Relaxed structures from a DFT study of these cases:
- an N dangling bond (backed by two Ga and one Al) with Se in place of the N near the interface of Si3N4 on the polar faces of Al0.25Ga0.75N
- an N dangling bond (backed by two Ga and one Al) near the interface of Si3N4 on the polar faces of Al0.25Ga0.75N

They can include metastable forms and reference structures, such as a clean host or a free molecule. Learned potentials proposed many of the starting structures, and made any amorphous part.

A periodic cell (Al20Ga55H20N145SeSi50), relaxed in HSE06:
291
Lattice="11.4786 0 0 -0.4415 11.4701 0 -0.3003 -0.2072 23.7841" pbc="T T T"
H 7.174 10.276 0.017
Se 2.078 8.828 0.2
N 10.126 1.162 0.498
N 9.091 4.328 0.7
N 4.297 11.057 0.746
N 6.927 1.944 0.813
N 3.765 2.645 0.82
N 0.676 3.446 0.843
N 6.017 4.976 0.818
N -0.156 6.529 0.804
N 10.426 9.641 0.884
N 1.558 0.429 0.982
N 8.247 7.315 0.955
N 5.23 7.969 0.953
N 7.391 10.373 1
N 3.047 5.695 1.052
Ga 8.674 2.443 1.254
Al 9.149 10.949 1.335
Ga 6.485 0.246 1.43
Ga 3.312 0.834 1.421
Al 0.315 1.658 1.387
Ga 5.611 3.136 1.411
Ga 2.504 3.982 1.483
Ga 10.846 4.734 1.478
Ga 7.771 5.513 1.47
Al 4.703 6.211 1.503
Ga 1.686 6.871 1.452
Ga 10.032 7.836 1.475
Ga 3.953 9.318 1.51
Al 0.661 10.242 1.451
Ga 6.951 8.582 1.564
N 0.289 1.716 3.305
N 8.727 2.474 3.272
N 0.786 10.043 3.337
N 9.156 10.905 3.255
N 6.471 0.165 3.381
N 3.441 0.906 3.378
N 5.6 3.276 3.372
N 2.51 3.99 3.434
N 10.898 4.778 3.377
N 7.771 5.504 3.395
N 4.774 6.287 3.413
N 1.67 7.061 3.411
N 10.025 7.813 3.395
N 3.851 9.285 3.425
N 6.894 8.575 3.472
Ga 1.634 0.417 3.921
Ga 6.94 1.972 3.939
Al 2.991 5.77 3.932
Ga 10.031 1.206 3.963
Ga 3.849 2.703 4.002
Ga 0.746 3.467 4.009
Ga 9.133 4.236 3.992
Al 6.034 5.008 3.994
Ga -0.102 6.555 4.027
Ga 8.254 7.296 4.025
Al 5.165 8.037 4.032
Al 2.082 8.82 3.982
Ga 10.476 9.625 3.971
Ga 7.391 10.398 3.987
Ga 4.293 11.11 4.045
N 1.653 0.43 5.893
N 10.05 1.197 5.911
N 6.944 1.924 5.911
N 3.854 2.713 5.942
N 9.202 4.266 5.933
N 6.064 5.005 5.875
N 2.957 5.803 5.858
N 5.148 8.097 5.906
N 2.122 8.822 5.889
N 10.489 9.627 5.909
N 7.376 10.423 5.936
N 0.732 3.508 5.953
N -0.079 6.524 5.968
N 8.28 7.325 5.95
N 4.327 11.097 5.991
Al 6.505 0.183 6.541
Ga 8.715 2.465 6.528
Ga 5.627 3.224 6.542
Ga 2.53 4.015 6.532
Al 10.938 4.766 6.542
Ga 7.824 5.522 6.522
Ga 4.731 6.285 6.52
Al 1.683 7.062 6.486
Ga 10.066 7.844 6.544
Ga 6.928 8.616 6.522
Al 3.852 9.334 6.523
Ga 0.794 10.116 6.546
Ga 3.412 0.93 6.566
Ga 0.341 1.701 6.566
Ga 9.163 10.891 6.557
N 6.509 0.196 8.443
N 10.961 4.765 8.432
N 1.7 7.071 8.373
N 3.897 9.306 8.41
N 3.396 0.976 8.522
N 0.386 1.676 8.529
N 8.727 2.48 8.463
N 5.606 3.262 8.497
N 2.587 3.983 8.489
N 7.794 5.529 8.451
N 4.801 6.292 8.477
N 10.071 7.888 8.48
N 6.915 8.606 8.46
N 0.818 10.168 8.512
N 9.178 10.897 8.501
Ga 9.168 4.287 9.034
Ga -0.066 6.582 9.013
Ga 8.28 7.335 9.021
Al 5.196 8.065 9.028
Ga 10.058 1.217 9.111
Ga 6.956 1.98 9.096
Al 3.876 2.731 9.097
Ga 0.818 3.491 9.128
Al 6.077 5.011 9.063
Ga 2.998 5.794 9.082
Ga 2.128 8.835 9.089
Ga 7.399 10.387 9.09
Ga 4.284 11.112 9.06
Al 1.691 0.433 9.154
Ga 10.53 9.675 9.177
N -0.035 6.633 10.932
N 8.316 7.36 10.928
N 5.199 8.067 10.914
N 10.052 1.291 11.047
N 3.898 2.741 10.989
N 9.178 4.302 10.952
N 6.109 4.988 10.958
N 2.954 5.833 11.025
N 2.168 8.796 11.046
N 7.42 10.396 11.049
N 4.256 11.035 10.999
N 1.67 0.443 11.063
N 7.03 1.975 11.063
N 0.812 3.484 11.124
N 10.538 9.746 11.183
Ga 10.955 4.853 11.505
Ga 6.458 0.161 11.573
Al 0.341 1.694 11.63
Al 8.778 2.575 11.587
Ga 5.655 3.215 11.623
Ga 7.848 5.599 11.596
Ga 4.766 6.261 11.565
Al 1.656 7.066 11.639
Ga 10.075 7.893 11.571
Ga 6.967 8.583 11.563
Al 3.915 9.255 11.571
Ga 3.456 0.948 11.697
Ga 2.61 4.042 11.747
Ga 9.124 11.023 11.748
Ga 0.923 10.111 11.809
H 0.22 1.472 13.205
H 3.662 1.099 13.269
N 6.141 0.061 13.408
N 8.958 2.964 13.392
N 10.797 5.213 13.415
N 8.074 5.751 13.515
N 5.011 6.113 13.47
N 1.381 7.187 13.502
N 9.965 7.826 13.459
N 6.971 8.272 13.457
N 4.057 8.708 13.521
N 3.019 4.254 13.601
N 5.619 3.154 13.741
N 1.556 9.875 13.724
N 9.061 0.026 13.777
H -0.007 4.559 13.847
H 6.596 3.415 13.915
H 4.267 9.643 13.905
Si 9.181 4.577 13.955
Si -0.23 6.856 14.045
Si 8.387 7.397 13.998
Si 5.48 7.625 14.041
H 0.463 2.67 14.222
Si 4.59 4.652 14.226
Si 2.362 8.4 14.237
H 9.361 11.005 14.339
Si 5.693 1.388 14.447
Si 7.008 11.21 14.452
Si 8.894 1.742 14.569
N 0.584 3.417 14.915
Si 2.208 3.9 15.034
Si 0.866 10.671 14.995
N 7.321 1.394 15.156
N 1.544 0.859 15.313
N 10.654 10.695 15.455
N 9.306 4.343 15.624
N 4.73 0.526 15.718
N 3.398 2.768 15.678
N 8.464 7.817 15.706
N 10.155 1.865 15.757
N -0.393 6.771 15.775
N 5.677 7.663 15.771
N 6.654 10.193 15.75
N 2.801 8.182 15.93
Si 10.704 3.468 16.027
N 4.741 4.855 15.992
Si -0.065 0.825 16.118
Si 3.072 1.189 16.065
N 2.039 5.332 16.055
H 9.092 5.074 16.288
Si 7.059 8.597 16.276
N 1.253 10.098 16.601
Si 9.812 7.515 16.726
Si 4.33 8.022 16.676
Si 5.372 10.949 16.724
Si 0.58 5.761 16.814
Si 4.523 3.348 16.859
H 6.453 2.154 16.955
Si 3.42 5.37 17.016
Si -0.389 10.189 17.066
Si 2.574 9.419 17.259
N 4.302 9.678 17.263
N -0.092 4.207 17.392
N 5.685 2.384 17.59
N 2.72 1.27 17.732
H 6.907 6.122 17.715
N 10.339 8.872 17.731
N -0.127 0.286 17.815
N 9.483 6.33 17.916
N 6.908 0.169 18.013
N 3.403 3.996 18.038
N 3.746 6.801 17.978
N 7.131 8.82 17.972
H 2.069 0.58 18.082
N 0.741 6.762 18.203
Si 2.594 2.659 18.738
Si 8.004 5.878 18.695
Si 7.437 10.401 18.701
H 9.029 2.767 18.939
Si 2.195 7.278 18.876
N 2.227 8.988 18.925
Si 5.948 1.306 18.997
N 9.968 2.36 18.977
Si -0.282 3.6 19.017
Si 10.713 6.464 19.122
Si 10.407 0.713 19.252
N 8.2 4.363 19.301
N 9.05 10.66 19.309
N 1.063 2.661 19.514
Si 6.608 8.158 19.52
Si 10.182 9.237 19.452
N 5.007 0.005 19.774
N -0.176 5.085 19.946
Si 4.345 6.37 19.872
N 4.99 7.978 20.045
N 3.595 2.356 20.071
N 5.296 4.953 20.106
N 7.566 6.897 20.075
N 10.014 7.683 20.121
N 6.689 9.799 20.135
N 6.234 2.513 20.247
N 2.615 6.259 20.232
N 2.148 0.243 20.336
Si 6.998 4.066 20.346
Si 1.792 10.006 20.322
N 0.071 9.756 20.403
Si 3.749 0.739 20.626
Si 4.752 3.39 20.63
Si 4.856 9.803 20.599
Si 1.094 1.504 20.849
N 10.981 0.822 21.038
Si 1.103 5.73 21.022
H -0.284 10.534 20.974
Si 8.755 7.354 21.279
H 0.266 8.052 21.419
N 3.222 9.86 21.395
Si 7.314 10.088 21.745
N 0.514 7.156 21.813
N 8.363 0.278 21.997
N 7.226 4.267 22.099
N 8.295 8.759 22.112
N 5.568 10.152 22.225
H 7.551 0.806 22.327
N 4.024 0.902 22.316
N 1.618 2.313 22.302
N 4.413 3.64 22.301
N 9.409 5.97 22.301
Si 9.805 1.212 22.37
N 10.058 2.996 22.374
N 0.694 4.895 22.472
H 5.373 6.104 22.474
Si 8.85 4.329 22.704
Si -0.425 6.189 22.847
Si 4.057 10.793 22.763
Si 3.349 2.372 22.873
Si 0.317 3.316 22.878
Si 5.678 4.704 22.855
H 10.07 9.37 23.647
H 7.947 7.23 23.725
H 4.937 7.802 23.718

A periodic cell (Al20Ga55H20N145SeSi50, charge -1, net moment 1 μB), relaxed in HSE06:
291
Lattice="11.4786 0 0 -0.4415 11.4701 0 -0.3003 -0.2072 23.7841" pbc="T T T"
H 7.147 10.28 0.016
Se 1.997 8.78 0.138
N 10.107 1.189 0.495
N 9.059 4.328 0.711
N 4.257 11.057 0.742
N 6.896 1.945 0.827
N 3.74 2.669 0.814
N 0.663 3.488 0.833
N 5.994 4.989 0.81
N -0.222 6.495 0.918
N 5.197 7.975 0.939
N 10.389 9.645 0.889
N 1.535 0.435 0.964
N 8.215 7.325 0.972
N 7.363 10.384 1
N 3.017 5.71 1.088
Ga 8.644 2.448 1.25
Al 9.123 10.964 1.323
Ga 6.449 0.244 1.427
Ga 3.29 0.85 1.399
Al 0.302 1.681 1.359
Ga 5.587 3.152 1.401
Al 0.632 10.243 1.424
Ga 2.484 3.992 1.495
Ga 10.8 4.712 1.519
Ga 7.744 5.518 1.473
Al 4.682 6.217 1.499
Ga 1.637 6.866 1.479
Ga 9.992 7.85 1.514
Ga 3.896 9.307 1.466
Ga 6.916 8.594 1.559
N 0.275 1.723 3.288
N 8.706 2.476 3.275
N 0.769 10.045 3.318
N 9.137 10.912 3.251
N 6.448 0.165 3.381
N 3.422 0.911 3.365
N 5.581 3.282 3.371
N 2.492 3.99 3.446
N 10.873 4.764 3.416
N 7.752 5.507 3.402
N 4.759 6.292 3.413
N 1.645 7.063 3.433
N 9.998 7.822 3.428
N 3.819 9.282 3.396
N 6.87 8.582 3.47
Ga 1.617 0.421 3.906
Ga 6.919 1.973 3.932
Al 2.976 5.772 3.93
Ga 10.017 1.212 3.955
Ga 3.834 2.703 4.001
Ga 0.731 3.463 4.022
Ga 9.106 4.232 4.007
Al 6.016 5.012 3.995
Ga -0.129 6.552 4.038
Ga 8.226 7.301 4.034
Al 5.14 8.044 4.022
Al 2.06 8.823 3.981
Ga 10.46 9.636 3.972
Ga 7.374 10.402 3.983
Ga 4.268 11.106 4.029
N 1.642 0.429 5.885
N 10.043 1.197 5.907
N 6.933 1.923 5.908
N 3.845 2.71 5.942
N 9.187 4.264 5.946
N 6.052 5.005 5.877
N 2.947 5.802 5.859
N 5.134 8.1 5.9
N 2.11 8.825 5.888
N 10.481 9.63 5.911
N 7.368 10.424 5.933
N 0.724 3.503 5.964
N -0.091 6.522 5.979
N 8.266 7.326 5.957
N 4.314 11.094 5.981
Al 6.494 0.181 6.535
Ga 8.706 2.46 6.531
Ga 5.618 3.222 6.543
Ga 2.523 4.014 6.536
Al 10.929 4.763 6.548
Ga 7.812 5.522 6.528
Ga 4.721 6.287 6.52
Al 1.673 7.061 6.487
Ga 10.055 7.846 6.546
Ga 6.915 8.618 6.522
Al 3.84 9.334 6.524
Ga 3.402 0.927 6.565
Ga 0.334 1.697 6.572
Ga 0.785 10.118 6.55
Ga 9.155 10.893 6.559
N 6.507 0.192 8.437
N 10.961 4.76 8.437
N 1.701 7.069 8.373
N 3.895 9.303 8.409
N 3.395 0.97 8.521
N 0.387 1.67 8.533
N 8.728 2.474 8.464
N 5.605 3.258 8.496
N 2.587 3.979 8.49
N 7.793 5.524 8.454
N 4.801 6.289 8.476
N 10.072 7.887 8.482
N 6.915 8.604 8.459
N 0.818 10.164 8.514
N 9.179 10.894 8.501
Ga 9.168 4.283 9.041
Ga -0.065 6.579 9.018
Ga 8.282 7.331 9.023
Al 5.196 8.063 9.031
Ga 10.059 1.212 9.119
Ga 6.956 1.975 9.098
Al 3.875 2.726 9.101
Ga 0.82 3.486 9.136
Al 6.077 5.007 9.066
Ga 2.998 5.791 9.086
Ga 2.129 8.831 9.099
Ga 7.4 10.386 9.091
Ga 4.285 11.107 9.066
Al 1.692 0.425 9.164
Ga 10.531 9.672 9.188
N -0.022 6.625 10.935
N 8.331 7.351 10.925
N 5.21 8.064 10.911
N 3.904 2.732 10.989
N 9.188 4.296 10.955
N 6.12 4.979 10.955
N 2.964 5.826 11.025
N 7.432 10.393 11.046
N 4.267 11.028 11.001
N 1.677 0.43 11.07
N 10.061 1.284 11.053
N 7.041 1.967 11.059
N 0.822 3.476 11.127
N 2.179 8.788 11.053
N 10.549 9.739 11.193
Ga 10.966 4.847 11.517
Ga 6.469 0.153 11.582
Al 0.351 1.686 11.64
Al 8.787 2.57 11.593
Ga 5.664 3.203 11.626
Ga 7.857 5.594 11.607
Ga 4.777 6.257 11.565
Ga 10.089 7.883 11.582
Ga 6.984 8.577 11.561
Al 3.927 9.247 11.586
Ga 3.463 0.939 11.704
Al 1.669 7.058 11.652
Ga 2.622 4.036 11.761
Ga 0.939 10.097 11.84
Ga 9.134 11.016 11.764
H 0.239 1.465 13.212
H 3.66 1.079 13.27
N 6.165 0.052 13.414
N 8.976 2.959 13.393
N 10.82 5.203 13.424
N 7.008 8.27 13.443
N 8.099 5.747 13.519
N 5.045 6.11 13.455
N 1.408 7.165 13.513
N 9.995 7.812 13.466
N 4.083 8.696 13.52
N 3.045 4.258 13.604
N 5.643 3.133 13.716
N 1.585 9.84 13.749
N 9.086 0.014 13.784
H 6.62 3.389 13.895
H 0.017 4.546 13.855
H 4.284 9.626 13.92
Si 9.202 4.57 13.965
Si 8.415 7.395 14.01
Si 5.517 7.622 14.035
Si -0.203 6.845 14.069
H 0.522 2.661 14.238
Si 4.625 4.644 14.211
Si 2.402 8.361 14.271
H 9.385 10.991 14.347
Si 5.713 1.374 14.459
Si 7.031 11.204 14.466
Si 8.922 1.74 14.576
N 0.629 3.418 14.92
Si 0.897 10.62 15.035
Si 2.251 3.912 15.057
N 7.347 1.392 15.154
N 1.57 0.812 15.334
N 10.681 10.664 15.475
N 9.336 4.331 15.629
N 4.747 0.498 15.718
N 10.199 1.862 15.743
N 3.418 2.733 15.656
N 5.729 7.671 15.738
N 8.499 7.816 15.713
N -0.359 6.773 15.797
N 6.679 10.191 15.761
N 4.788 4.808 15.946
N 2.859 8.119 15.947
Si 10.749 3.471 16.027
Si -0.043 0.798 16.122
Si 3.094 1.164 16.075
N 2.095 5.334 16.093
H 9.118 5.056 16.3
Si 7.089 8.593 16.281
N 1.277 10.022 16.633
Si 4.406 7.958 16.715
Si 5.366 10.909 16.737
Si 4.555 3.321 16.825
Si 9.835 7.506 16.753
Si 0.643 5.796 16.86
H 6.486 2.118 16.955
Si 3.51 5.385 17.028
Si -0.364 10.166 17.095
Si 2.59 9.302 17.305
N 4.318 9.634 17.281
N -0.061 4.226 17.386
N 5.714 2.368 17.575
N 2.75 1.261 17.741
H 6.917 6.096 17.717
N -0.11 0.277 17.818
N 10.314 8.879 17.755
N 9.479 6.333 17.945
N 4.056 6.732 17.923
N 6.893 0.155 18.015
N 3.46 3.969 18.004
N 7.132 8.814 17.98
H 2.122 0.559 18.11
N 0.708 6.793 18.244
Si 2.616 2.671 18.719
Si 8.001 5.878 18.711
Si 7.422 10.398 18.706
N 9.963 2.353 18.924
H 9.029 2.775 18.943
Si 5.942 1.3 18.996
Si -0.29 3.593 18.988
N 2.229 9.003 18.991
Si 10.404 0.716 19.233
Si 10.707 6.449 19.162
N 8.233 4.372 19.337
N 9.028 10.679 19.314
Si 1.834 7.387 19.395
N 1.071 2.674 19.478
Si 6.574 8.164 19.53
Si 10.148 9.25 19.469
Si 4.356 6.346 19.679
N 4.984 0.012 19.781
N -0.208 5.029 19.967
N 3.581 2.38 20.083
N 5.357 4.947 20.08
N 2.716 5.979 20.077
N 7.544 6.908 20.083
N 4.963 7.987 20.058
N 6.671 9.809 20.14
N 6.231 2.505 20.244
N 9.99 7.695 20.169
Si 6.987 4.072 20.332
N 2.13 0.281 20.387
N 0.016 9.855 20.367
Si 1.752 10.039 20.364
Si 3.74 0.764 20.636
Si 4.755 3.418 20.607
Si 4.825 9.79 20.601
Si 1.087 1.57 20.842
Si 1.172 5.64 20.934
N 1.02 7.361 20.924
H -0.343 10.654 20.902
N 10.969 0.888 21.035
H 0.184 7.891 21.104
Si 8.71 7.383 21.296
N 3.199 9.897 21.431
Si 7.288 10.121 21.743
N 8.356 0.316 21.992
N 7.216 4.25 22.105
N 8.253 8.786 22.136
N 5.551 10.188 22.23
N 4.002 0.943 22.332
H 7.538 0.852 22.291
N 1.6 2.451 22.276
N 4.406 3.677 22.287
N 9.352 5.993 22.325
Si 9.802 1.258 22.355
N 10.066 3.059 22.38
N 0.659 5.103 22.495
H 5.404 6.135 22.463
Si 8.826 4.345 22.706
Si 5.677 4.729 22.832
Si 4.037 10.825 22.755
Si 3.338 2.428 22.857
Si 0.302 3.454 22.87
Si -0.53 6.325 22.951
H 7.931 7.242 23.742
H 4.918 7.792 23.703
H 10.03 9.339 23.653

A periodic cell (Al20Ga55H20N145SeSi50, charge -2), relaxed in HSE06:
291
Lattice="11.4786 0 0 -0.4415 11.4701 0 -0.3003 -0.2072 23.7841" pbc="T T T"
H 7.168 10.265 0.018
Se 1.99 8.762 0.143
N 10.105 1.188 0.495
N 9.052 4.315 0.718
N 4.26 11.058 0.743
N 6.892 1.942 0.841
N 3.737 2.669 0.815
N 0.661 3.485 0.831
N 5.992 4.987 0.816
N 5.2 7.976 0.95
N 10.398 9.646 0.913
N 1.539 0.429 0.977
N -0.237 6.46 0.975
N 8.219 7.322 0.99
N 7.367 10.382 1.004
N 3.015 5.709 1.143
Ga 8.644 2.448 1.243
Al 0.303 1.682 1.347
Al 9.132 10.959 1.316
Ga 6.449 0.237 1.422
Ga 3.294 0.848 1.397
Ga 5.583 3.152 1.401
Al 0.641 10.231 1.429
Ga 2.471 3.986 1.496
Ga 10.798 4.708 1.521
Ga 7.75 5.514 1.476
Al 4.686 6.22 1.507
Ga 1.602 6.849 1.473
Ga 10.013 7.838 1.515
Ga 3.877 9.301 1.466
Ga 6.921 8.59 1.559
N 0.275 1.717 3.288
N 8.704 2.47 3.281
N 0.774 10.042 3.329
N 9.138 10.91 3.255
N 6.449 0.16 3.383
N 3.426 0.908 3.369
N 5.58 3.28 3.376
N 10.87 4.745 3.437
N 7.753 5.501 3.412
N 4.768 6.292 3.424
N 1.644 7.062 3.445
N 9.996 7.821 3.444
N 3.825 9.28 3.409
N 2.489 3.978 3.454
N 6.873 8.58 3.477
Ga 1.618 0.417 3.898
Ga 6.919 1.968 3.925
Al 2.975 5.77 3.906
Ga 10.018 1.208 3.951
Ga 3.833 2.699 4
Ga 0.727 3.455 4.024
Ga 9.105 4.225 4.01
Al 6.018 5.009 3.997
Ga -0.131 6.543 4.03
Ga 8.228 7.298 4.032
Al 5.143 8.044 4.024
Al 2.064 8.817 3.98
Ga 10.461 9.631 3.968
Ga 7.377 10.399 3.98
Ga 4.27 11.1 4.028
N 1.644 0.427 5.886
N 10.044 1.195 5.91
N 6.933 1.919 5.91
N 3.847 2.706 5.945
N 6.053 5.001 5.882
N 2.949 5.797 5.854
N 5.136 8.097 5.905
N 2.112 8.823 5.893
N 10.483 9.629 5.914
N 7.369 10.421 5.936
N 0.725 3.498 5.972
N 9.184 4.259 5.954
N -0.091 6.517 5.982
N 8.265 7.322 5.963
N 4.316 11.092 5.985
Al 6.495 0.179 6.533
Ga 8.705 2.456 6.529
Ga 5.619 3.218 6.54
Ga 2.525 4.013 6.529
Al 10.928 4.76 6.543
Ga 7.812 5.519 6.527
Ga 4.719 6.283 6.513
Al 1.674 7.056 6.476
Ga 10.057 7.842 6.539
Ga 6.917 8.616 6.52
Al 3.841 9.332 6.52
Ga 0.787 10.115 6.544
Ga 3.402 0.924 6.561
Ga 0.336 1.692 6.57
Ga 9.156 10.89 6.555
N 6.507 0.19 8.438
N 10.961 4.757 8.436
N 1.702 7.066 8.369
N 3.896 9.301 8.409
N 3.395 0.968 8.521
N 0.388 1.667 8.535
N 8.728 2.471 8.466
N 5.606 3.256 8.497
N 2.588 3.977 8.489
N 7.793 5.523 8.456
N 4.802 6.287 8.475
N 10.073 7.885 8.48
N 6.916 8.603 8.46
N 0.819 10.162 8.514
N 9.18 10.892 8.502
Ga 9.168 4.281 9.036
Ga -0.063 6.577 9.011
Ga 8.283 7.329 9.018
Al 5.197 8.061 9.026
Ga 10.06 1.21 9.117
Ga 6.956 1.973 9.096
Al 3.876 2.724 9.097
Ga 0.821 3.485 9.13
Al 6.077 5.005 9.063
Ga 2.999 5.79 9.081
Ga 2.129 8.828 9.093
Ga 7.401 10.385 9.089
Ga 4.285 11.105 9.062
Al 1.692 0.423 9.161
Ga 10.532 9.67 9.183
N -0.021 6.625 10.93
N 8.332 7.35 10.921
N 5.211 8.063 10.907
N 3.905 2.731 10.986
N 9.188 4.296 10.952
N 6.12 4.979 10.954
N 2.964 5.826 11.022
N 2.179 8.787 11.048
N 7.433 10.393 11.045
N 4.268 11.027 10.999
N 1.677 0.429 11.067
N 10.061 1.284 11.052
N 7.041 1.967 11.058
N 0.822 3.476 11.125
N 10.549 9.739 11.19
Ga 10.966 4.847 11.513
Ga 6.47 0.153 11.58
Al 0.351 1.686 11.636
Al 8.788 2.57 11.59
Ga 5.664 3.203 11.625
Ga 7.858 5.594 11.605
Ga 4.777 6.257 11.563
Al 1.668 7.058 11.648
Ga 10.089 7.882 11.577
Ga 6.985 8.576 11.557
Al 3.927 9.247 11.582
Ga 3.463 0.938 11.701
Ga 2.622 4.036 11.758
Ga 0.939 10.096 11.837
Ga 9.135 11.015 11.763
H 0.24 1.466 13.207
H 3.655 1.078 13.265
N 6.168 0.056 13.412
N 8.977 2.962 13.389
N 10.82 5.204 13.419
N 7.009 8.27 13.437
N 8.1 5.748 13.517
N 5.045 6.113 13.452
N 1.406 7.169 13.507
N 9.994 7.814 13.46
N 4.084 8.699 13.514
N 3.046 4.262 13.599
N 5.644 3.136 13.713
N 1.584 9.843 13.742
N 9.089 0.017 13.781
H 6.621 3.393 13.891
H 0.017 4.548 13.853
H 4.284 9.628 13.916
Si 9.204 4.572 13.964
Si 8.415 7.397 14.01
Si 5.518 7.626 14.034
Si -0.204 6.848 14.066
H 0.523 2.664 14.235
Si 4.624 4.647 14.21
Si 2.402 8.364 14.268
H 9.389 10.996 14.347
Si 5.716 1.378 14.46
Si 7.034 11.207 14.465
Si 8.926 1.744 14.573
N 0.629 3.424 14.913
Si 0.895 10.625 15.029
Si 2.252 3.917 15.055
N 7.351 1.396 15.15
N 1.571 0.817 15.326
N 10.681 10.669 15.468
N 3.419 2.737 15.648
N 9.336 4.332 15.627
N 4.749 0.503 15.712
N 10.204 1.866 15.735
N 5.73 7.676 15.734
N 8.498 7.816 15.711
N -0.363 6.772 15.788
N 6.683 10.194 15.758
N 4.787 4.812 15.942
N 2.861 8.125 15.938
Si 10.751 3.474 16.028
Si -0.041 0.801 16.12
Si 3.093 1.169 16.072
N 2.096 5.34 16.084
H 9.12 5.054 16.303
Si 7.091 8.595 16.285
N 1.276 10.025 16.622
Si 4.408 7.963 16.712
Si 5.37 10.914 16.736
Si 4.552 3.325 16.822
Si 9.835 7.504 16.756
Si 0.642 5.799 16.855
H 6.488 2.128 16.956
Si 3.508 5.391 17.028
Si -0.365 10.17 17.092
Si 2.591 9.311 17.297
N 4.319 9.641 17.267
N -0.054 4.228 17.381
N 5.71 2.372 17.57
N 2.748 1.268 17.735
H 6.928 6.107 17.723
N 10.31 8.884 17.745
N -0.109 0.283 17.811
N 9.487 6.33 17.945
N 4.058 6.738 17.917
N 6.89 0.162 18.01
N 3.455 3.971 17.995
N 7.131 8.82 17.981
H 2.127 0.564 18.11
N 0.711 6.804 18.224
Si 2.613 2.676 18.72
Si 8.008 5.886 18.724
Si 7.42 10.405 18.705
N 9.967 2.364 18.914
H 9.034 2.789 18.947
Si 5.934 1.305 18.996
Si -0.285 3.61 18.993
N 2.237 9.014 18.974
Si 10.406 0.727 19.233
Si 10.719 6.467 19.169
N 8.224 4.37 19.334
N 9.027 10.689 19.302
Si 1.844 7.39 19.372
N 1.069 2.676 19.473
Si 6.583 8.167 19.542
Si 10.142 9.251 19.468
Si 4.353 6.35 19.685
N 4.977 0.018 19.774
N -0.197 5.045 19.962
N 3.582 2.383 20.078
N 5.354 4.949 20.079
N 2.716 5.979 20.061
N 7.55 6.912 20.091
N 4.966 7.993 20.056
N 6.666 9.821 20.136
N 6.225 2.506 20.241
N 9.977 7.703 20.156
Si 6.985 4.074 20.34
N 0.013 9.872 20.34
N 2.125 0.288 20.387
Si 1.748 10.042 20.354
Si 3.735 0.767 20.637
Si 4.75 3.422 20.611
Si 4.824 9.796 20.599
Si 1.084 1.582 20.847
N 1.041 7.39 20.881
H -0.344 10.666 20.883
N 10.966 0.899 21.029
Si 1.164 5.674 20.971
H 0.237 7.915 21.18
Si 8.728 7.376 21.329
N 3.196 9.905 21.423
Si 7.286 10.131 21.741
N 8.353 0.332 21.983
N 7.203 4.226 22.111
N 8.229 8.794 22.133
N 5.546 10.202 22.224
N 3.993 0.949 22.333
H 7.532 0.875 22.259
N 1.593 2.47 22.276
N 4.398 3.68 22.289
N 9.311 5.983 22.341
Si 9.8 1.277 22.351
N 10.061 3.068 22.38
N 0.637 5.151 22.513
H 5.404 6.13 22.47
Si 8.825 4.361 22.707
Si 5.678 4.723 22.836
Si 4.032 10.83 22.754
Si 3.324 2.434 22.856
Si 0.297 3.51 22.863
Si 10.919 6.547 22.959
H 4.919 7.791 23.714
H 10.093 9.283 23.679
H 7.95 7.216 23.758
